formula	space group	case	expt.	method	result
Co2ZrSi2	I4/mmm	-	-	r²SCAN	density of states at the Fermi level 0.409 states/eV per atom
VN	P63/mmc	-	-	GGA-PBE	density of states at the Fermi level 0.555 states/eV per atom; mean Fermi velocity 2.411 10⁵ m/s; energy relative to the rocksalt structure -84.51 meV/atom
hexagonal TiMo3N4	P-6m2	-	-	revPBE	density of states at the Fermi level 0.460 states/eV per atom
Ti2Fe4SnC	P4/mmm	-3.6% biaxial strain in the (100) plane	-	LDA	density of states at the Fermi level 0.147 states/eV per atom; energy relative to the unstrained cell 38.78 meV/atom; mean in-plane stress, positive in tension -17.01 GPa
trigonal MgCuSe2	P3m1	-	-	PW91	density of states at the Fermi level 0.604 states/eV per atom; mean Fermi velocity 3.217 10⁵ m/s
bcc tungsten	-	-	shear modulus 161 GPa (polycrystal, 293 K), Young's modulus 407 GPa (bcc, 298 K), C11 501 GPa (bcc, single crystal, 298 K), C12 203 GPa (bcc, single crystal)	GGA-PBE	density of states at the Fermi level 0.442 states/eV per atom; mean Fermi velocity 8.085 10⁵ m/s; shear modulus (Hill average) 150.1 GPa; Young's modulus (Hill average) 387.3 GPa; elastic constant C11 518.5 GPa; elastic constant C12 201.7 GPa
PbGe	F-43m	at 4.5 GPa	-	GGA-PBEsol	density of states at the Fermi level 0.138 states/eV per atom
trigonal Mn2PBr	P3m1	-	-	optB88-vdW	density of states at the Fermi level 0.517 states/eV per atom; mean Fermi velocity 1.792 10⁵ m/s; spin polarisation near the Fermi level -41.13 %; largest spin moment on one atom 3.609 μB
CdSiN2	P-6m2	on the lattice of ZnSiN2	-	r2SCAN+rVV10	density of states at the Fermi level 0.352 states/eV per atom
trigonal hafnium trichloride (HfCl3)	P-31m	-	-	rSCAN	density of states at the Fermi level 0.747 states/eV per atom
CuCoPtNi	Pmmm	-0.75% biaxial strain in the (100) plane	-	LDA	density of states at the Fermi level 1.383 states/eV per atom; mean Fermi velocity 2.603 10⁵ m/s; spin polarisation near the Fermi level -59.15 %; largest spin moment on one atom 1.600 μB; energy relative to the unstrained cell 0.994 meV/atom; mean in-plane stress, positive in tension -1.980 GPa
hexagonal LaAgO2	P-6m2	-	-	PBEsol+D3	density of states at the Fermi level 0.074 states/eV per atom
hexagonal LiAg3	P63/mmc	-	-	LDA (VWN)	density of states at the Fermi level 0.319 states/eV per atom
Cu7Zn	P2/m	-0.8% biaxial strain in the (001) plane	-	GGA-PBE	density of states at the Fermi level 0.285 states/eV per atom; energy relative to the unstrained cell 1.420 meV/atom; mean in-plane stress, positive in tension -2.150 GPa
rock-salt AgF	Fm-3m	-	-	PBE+D3	density of states at the Fermi level 0.193 states/eV per atom; mean Fermi velocity 1.469 10⁵ m/s
monoclinic Hf3Zr2N5	C2/m	-1.6% uniaxial deformation along [001]	-	optB88-vdW	density of states at the Fermi level 0.297 states/eV per atom
tetragonal ZrVC2	P4/mmm	under biaxial strain of +3% in the (001) plane	-	GGA-PBE	density of states at the Fermi level 0.519 states/eV per atom; mean Fermi velocity 3.778 10⁵ m/s; energy relative to the unstrained cell 30.70 meV/atom; mean in-plane stress, positive in tension 13.99 GPa
monoclinic FePt3B4	Pm	fixed FeNi3B4 cell	-	GGA-PBEsol	density of states at the Fermi level 0.292 states/eV per atom
trigonal IrCuAl	P3m1	fixed CoCuAl cell	-	LDA	density of states at the Fermi level 0.445 states/eV per atom; mean Fermi velocity 5.806 10⁵ m/s
hexagonal nickel (Ni)	P63/mmc	without spin polarization	-	r²SCAN	density of states at the Fermi level 3.517 states/eV per atom; mean Fermi velocity 1.327 10⁵ m/s
trigonal ZrSiCSn	P3m1	-	-	r²SCAN	density of states at the Fermi level 0.437 states/eV per atom
orthorhombic TiV	Cmmm	-	-	LDA+SOC	density of states at the Fermi level 2.179 states/eV per atom; mean Fermi velocity 2.869 10⁵ m/s
cubic nickel(II) sulfide (NiS)	Fm-3m	under biaxial strain of -1% in the (001) plane	-	BLYP	density of states at the Fermi level 0.766 states/eV per atom; mean Fermi velocity 6.241 10⁵ m/s; energy relative to the unstrained cell 2.137 meV/atom; mean in-plane stress, positive in tension -2.323 GPa
trigonal PbSiGe2	P3m1	under biaxial strain of -0.75% in the (0001) plane	-	GGA-PBE	density of states at the Fermi level 0.235 states/eV per atom; energy relative to the unstrained cell 1.136 meV/atom; mean in-plane stress, positive in tension -0.777 GPa